formula; functional; E − E_start [eV]
Si: the Si(001) surface with 1 B, 2 Cl and 1 H added, structure 203e79; r2SCAN; -1.36